Calculated properties

When B2 Zr1 (P6/mmm, #191) (AlB<sub>2</sub> prototype, [2-1-10] tensile loading, all other stresses zero) is calculated with RPBE (remark: past the first instability in r2SCAN), the true stress at 12.5% elongation is 43.9 GPa, the true stress at 15% elongation is 48.6 GPa, the true stress at 17.5% elongation is 51.9 GPa, the true stress at 20% elongation is 54.3 GPa, the true stress at 22.5% elongation is 55.6 GPa and the true stress at 25% elongation is 56.1 GPa.
When the reaction Ru(acac)3* → Ru(CH3C(O)CC(CH3)O)(acac)2* + H* on Al-terminated RuAl(100) precovered with 1.9 CH3CH(CH2)CH3 per nm² (1.61 nm² cell, acac: acetylacetonate) is calculated with rev-vdW-DF2 (remark: this method missed its lab check on clean surfaces' barriers), the E<sub>a</sub> from the adsorbed reactant is 2.27 eV and the ΔE<sub>TS</sub> relative to the clean surface (gas-phase reference for both) is 0.11 eV.
We ran r2SCAN meta-GGA on a Zn atom (bonded to 4 O; to 5 O without the defect; 3.64 Å from the defect) at interstitial H (charge +1; as a hydroxyl; nearest metals Zn at 2.2 Å, Ga at 2.5 Å, Zn at 2.5 Å, Zn at 2.9 Å and Ga at 3.0 Å) in amorphous ternary oxide containing gallium and zinc in a mole ratio of 1 to 2 (remark: not checked against measurements; a learned potential made the glass; without the cell's charged background, about 0.2 eV higher per unit of positive charge; with the core hole its sign may differ) and found that its initial-state Zn 1s core-level binding energy shift relative to the Zn average in the defect-free film is 0.56 eV and its initial-state Zn 1s core-level binding energy shift relative to the same atom in the defect-free structure is 0.53 eV.
When W on Ga's site with added H near the interface of amorphous Al2O3 on β-Ga2O3(-201) (at a depth of 2.3 Å inside the β-Ga<sub>2</sub>O<sub>3</sub>, measured from interface 1) is calculated with HSE06 hybrid DFT (remark: one site in one model; this method missed its lab check), the A<sub>iso</sub>(183W) of the atom with the highest spin population, q = 0 is -166.4 MHz.